Calculated properties

Within r2SCAN+D3(BJ), Ga2AlAs3 [#21] (remark: doubtful: it includes the strain energy of another functional's geometry) is found to have a relative energy vs. I-4m2 ordering of 0.566 meV atom⁻¹.